First-principles data

Within the study of adsorption in HSE06+D4 (starting from r2SCAN's structures), the (100) face of Al3 Ga1 O6 (P2_1/m) is found to have a HSE06+D4 adsorption energy of fluorine of 2.79 eV.
The (100) face of Al1 O3 Sc1 (C2/m) was studied in the study of adsorption in HSE06+D4 (starting from r2SCAN's structures), where its HSE06+D4 adsorption energy of fluorine equals 2.42 eV.
Within the study of adsorption in HSE06+D4 (starting from r2SCAN's structures), the (0001) surface of Ca6Lu2O9 (P-3m1) is found to have a HSE06+D4 adsorption energy of fluorine of 2.29 eV.
The (100) face of Cr2 Mo3 O12 (Pbcn) (slab: large) was studied in the study of adsorption in HSE06+D4 (starting from r2SCAN's structures), where its HSE06+D4 adsorption energy of fluorine equals 1.20 eV.
The (0001) face of Hf1 Mg1 O3 (R-3) was studied in the study of adsorption in HSE06+D4 (starting from r2SCAN's structures), where its HSE06+D4 adsorption energy of fluorine equals 2.06 eV.
The (011) face of Hf1 O4 Zr1 (Pmma) was studied in the study of adsorption in HSE06+D4 (starting from r2SCAN's structures), where its HSE06+D4 adsorption energy of fluorine equals 1.95 eV.
The (100) surface of theta-Al2O3 (C2/m) was studied in the study of adsorption in HSE06+D4 (starting from r2SCAN's structures), where its HSE06+D4 adsorption energy of fluorine equals 2.45 eV.
The (0001) face of Ca6 O9 Y2 (P-3m1) was studied in the study of adsorption in HSE06+D4 (starting from r2SCAN's structures), where its HSE06+D4 adsorption energy of fluorine equals 2.28 eV.
The (0001) surface of Ca6Sc2O9 (P-3m1) was studied in the study of adsorption in HSE06+D4 (starting from r2SCAN's structures), where its HSE06+D4 adsorption energy of fluorine equals 2.15 eV.
The (001) face of O8 Ti1 Zr3 (I-42m) was studied in the study of adsorption in HSE06+D4 (starting from r2SCAN's structures) (remark: on one of two sides that nearly tie), where its HSE06+D4 adsorption energy of fluorine equals 1.41 eV.
The (010) face of O4 Th1 Zr1 (P2/c) was studied in the study of adsorption in HSE06+D4 (starting from r2SCAN's structures), where its HSE06+D4 adsorption energy of fluorine equals 1.31 eV.